Calculated properties

compound & space group & case & theory & remark & result \\
\hline
rhombohedral In2BiTe & R-3m & (10-17) slab & r2SCAN & - & surface energy 0.3 J/m^2 \\
rhombohedral GdCuO2 & R-3m & - & HSE06 & - & B (HSE06) 120 GPa; shear modulus calculated with the HSE06 hybrid functional 36 GPa; HSE06 Young's modulus 97 GPa \\
monoclinic Cu2In2SeS3 & C2 & neutral indium-site vacancy & r2SCAN & - & vacancy-induced change in total magnetic moment 0.83 μB \\
RbGd2CuSe4 & Cmcm & - & HSE06 & - & computed direct gap Eg^dir 1.90 eV; computed band gap with SOC 1.70 eV \\
monoclinic SrCa(O2)2 & C2 & - & r2SCAN+U ΔSCF, scaled to measurement & - & estimated lowest 4f→5d absorption energy of Ce³⁺ 3.11 eV \\
triclinic BaGa2GeSe6 & P1 & - & DD-r2SCANH with spin-orbit coupling & - & minimum direct energy gap less the fundamental gap with the dielectric-dependent hybrid DD-r²SCANH 0.18 eV \\
orthorhombic TbCuGa2 & Cmcm & interstitial hydrogen atom & r2SCAN & 4f moments left out & binding energy Eb of one inserted H atom -0.18 eV; V(host + one H atom) − V(host) 3.8 Å^3; total magnetic moment of the cell with one extra H atom relative to the pristine cell 0.00 μB \\
monoclinic SbTeSe4 & P2/m & - & optB86b-vdW & - & D_calc 5.83 g cm⁻³; formation energy with respect to competing phases 35 meV/atom; DOS at EF 0.36 per eV per atom \\
triclinic Hg16Cd15ReO16Se16 & P1 & - & r2SCAN & - & computed band gap Eg 0.0 eV \\
tetragonal Ga4SnSb2Se & I-42m & selenium-site arsenic & a hydrogen-like model (on r2SCAN+rVV10's band mass) & a hydrogen-like estimate & acceptor level above the VBM 0.02 eV; depth ΔE of the deepest defect level from the closer of Ec and Ev 0.02 eV \\
orthorhombic MnZn5 & Cmmm & - & r2SCAN & - & minimum site-exchange energy of two unlike atoms 0.45 eV \\
orthorhombic Ca5Al2Sb6 & Pbam & (010) slab & r2SCAN+rVV10 & - & surface energy 0.8 J/m^2 \\